Computed values

Task: estimate the r2SCAN meta-GGA result for the (10-14) surface of hexagonal LaAuSb (P6_3/mmc, #194).
Answer: r2SCAN E_ads(CH4, molecular) -0.28 eV

Task: estimate the r2SCAN meta-GGA result for the (10-12) surface of hexagonal BaAgP (P6_3/mmc, #194).
Answer: r2SCAN E_ads(CH4, molecular) -0.17 eV

Q: What does r2SCAN meta-GGA give for the (211) surface of ScAu2Al (Fm-3m)?
A: The r2SCAN E_ads(CH4, molecular) is -0.35 eV.

Task: estimate the r2SCAN meta-GGA result for the (11-21) surface of hexagonal PrAg2Zn3 (P6/mmm, #191).
Answer: r2SCAN E_ads(CH4, molecular) -0.28 eV

Q: What does r2SCAN meta-GGA give for the (0001) surface of Ag2CrO2 (P-3m1)?
A: The r2SCAN E_ads(CH4, molecular) is -0.06 eV.

Q: What does r2SCAN meta-GGA give for the (111) surface of tetragonal TaZn2Al (P4/mmm, #123)?
A: The r2SCAN E_ads(CH4, molecular) is -0.12 eV.

Q: What does r2SCAN meta-GGA give for the (20-1) surface of monoclinic Y2Co (C2/m, #12)?
A: The r2SCAN E_ads(CH4, molecular) is -0.07 eV.

Task: estimate the r2SCAN meta-GGA result for the (001) surface of monoclinic Na5GaGe2 (P2_1/m, #11).
Answer: r2SCAN E_ads(CH4, molecular) -0.10 eV

Q: What does r2SCAN meta-GGA give for the (10-1) surface of monoclinic Li4CrTiO6 (C2, #5)?
A: The r2SCAN E_ads(CH4, molecular) is -0.09 eV.

Q: What does r2SCAN meta-GGA give for the (10-10) surface of hexagonal Sc3Au2In3 (P-62m, #189)?
A: The r2SCAN E_ads(CH4, molecular) is -0.25 eV.

Q: What does r2SCAN meta-GGA give for the (11-20) surface of rhombohedral CaMo6S8 (R-3, #148)?
A: The r2SCAN E_ads(CH4, molecular) is -0.25 eV.

Q: What does r2SCAN meta-GGA give for the (001) surface of orthorhombic Y2Ir (Pnma, #62)?
A: The r2SCAN E_ads(CH4, molecular) is -0.15 eV.